| compound | space group | system | method | remark | result |
|---|---|---|---|---|---|
| indium gallium oxide (amorphous, 1 In per 5 Ga) | - | O atom (neighbours Ga at 1.82 Å (which has 3 O), In at 2.14 Å (5 O), In at 2.20 Å (5 O), Ga at 2.34 Å (5 O); 3.16 Å from the defect) at an O vacancy (charge +1; the missing O was bonded to 1 In and 2 Ga; nearest metals Ga at 1.7 Å, In at 1.9 Å, Ga at 2.3 Å, Ga at 3.2 Å and Ga at 3.4 Å) | LAK on r2SCAN geometries | a learned potential made the glass; this form is never the stable one in HSE06 | net s spin on the atom (in its PAW sphere) 0.004 electrons; net p spin on the atom (in its PAW sphere) 0.061 electrons |
| In_3 on clean tetragonal W2N(001) (β-Mo2N structure) | - | unreacted with the surface | DFT-PBEsol | the same calculation in r2SCAN+rVV10 missed its lab check; the surface is metastable, as it has a lower form | energy of the heaped or upright form less the flat-lying form 0.74 eV |
| TiHF → TiF + H (gas phase) | - | - | CCSD(T)//ωB97X-D3(BJ) | not checked against measurements | bond dissociation energy at 0 K 2.89 eV |
| Mo(110) (clean surface) | - | reaction [C4H4N]* + MoCl5 → Cl* + [C4H4N]MoCl4* at a full inhibitor layer of pyrrole (bound by pyrrole → C4H4N* + ½ H2; 4.6 per nm²), 1.54 nm² cell, gas at 10 Pa | transition-state theory on r2SCAN+rVV10 | not checked against measurements; an unconfirmed saddle; each molecule is taken to wait as the bound ion; the adsorbed precursor is ionized, so this holds only at about one per cell; with estimated vibrations | log10 of the prefactor of the reaction from the adsorbed state in s⁻¹ (400 °C) 12.0; log10 of the rate constant of the reaction from the adsorbed state in s⁻¹ (400 °C) 0.6 |
| C (carbon) | #227 | substitutional fluorine impurity, charge +1, no free-carrier scattering, 1e20 defects/cm³ | r2SCAN + T-matrix and Boltzmann transport | this method missed its lab check on dopants that give free carriers | lattice thermal conductivity at 300 K (free paths limited by boundaries to 20 nm) 63.1 W/(m K); lattice thermal conductivity at 300 K (free paths limited by boundaries to 100 nm) 170 W/(m K); lattice thermal conductivity at 300 K (free paths limited by boundaries to 1000 nm) 331 W/(m K) |
| polar orthorhombic (Pca21) HfO2 with Gd on 6.25% of the cation sites, Ce on 3.12% of the cation sites and compensating vacancies on 1.56% of the O sites | - | stress-free, one quasi-random Hf29Gd2CeO63 cell, lowest unconstrained path found for polarization reversal in 32 formula units | DFT-PBEsol | not checked against measurements | switching barrier 49.1 meV per formula unit |
| H_O in a-InGaZnO4 (cooling rate 3 K/ps) | - | mean over sites, Fermi level at the conduction band minimum, against ½O2 and ½H2 | DD-PBE0 | a learned potential made the glass; not checked against measurements; some of its traps are shallow in r2SCAN, and may ionise in a larger cell | formation energy (charge -1) 4.27 eV |
| H-covered Si(001)-2×1, with one Ge atom just under the site | - | reaction H* + H* → H2(g) (recombinative desorption) at the two atoms of one dimer (Si-H and Si-H), 2.36 nm² cell | ωB97M-V//r2SCAN+rVV10 with a CCSD(T) cluster correction | r2SCAN+rVV10 missed its lab check on barriers | activation barrier 2.93 eV; reverse barrier (from the adsorbed products) 0.72 eV |
| amorphous SiO2 with 4.1 OH per nm² | - | reaction [C5H13O2Si]* + Ru(dmbd)(CO)3 → [C5H13O2Si]Ru(dmbd)(CO)2* + CO (Ru(dmbd)(CO)3 = tricarbonyl(2,3-dimethylbutadiene)ruthenium) at a full inhibitor layer of trimethoxy(propyl)silane (bound by Si(nPr)(OMe)3 + H* → SiC5H13O2* + CH4O; 2.8 per nm²), less one molecule per cell,, 1.45 nm² cell, gas at 10 Pa | transition-state theory on HSE06-D3(BJ)//r2SCAN+rVV10 | not checked against measurements; an unconfirmed saddle; one patch of a glass that a learned potential made; the slab has a lower form; with estimated vibrations | log10 of the net rate per site in s⁻¹, ignoring competing reactions (150 °C) -19.3; log10 of the net rate per site in s⁻¹, ignoring competing reactions (250 °C) -16.3; log10 of the net rate per site in s⁻¹, ignoring competing reactions (350 °C) -14.2 |
| gaseous Ru(iPrCp) | - | name: (isopropylcyclopentadienyl)ruthenium | PBE0-D3(BJ)//ωB97X-D3(BJ) | not checked against measurements | adiabatic ionization energy 5.47 eV; vertical electron affinity 0.47 eV |
| alpha-aluminum(III) oxide | - | substitutional lithium impurity at the aluminum site, in its lowest form at each charge | DFT (r2SCAN) | not checked against measurements | relaxation volume (charge 0) 3.8 Å³; slope of the formation energy with tensile biaxial strain in the (001) plane (charge 0) -153 meV/%; slope of the formation energy with tensile strain under uniaxial stress along [100] (charge 0, minimum over orientations) -86 meV/%; slope of the formation energy with tensile strain under uniaxial stress along [100] (charge 0, maximum over orientations) -13 meV/% |
| gaseous SiH3(NSi2H6)⁺ | - | doublet, cation of: trisilylamine (TSA) | ωB97X-D3(BJ) | - | highest Hirshfeld spin population on one lone H on the central Si 0.03; Hirshfeld spin population on the disilylamido ligand 0.89 |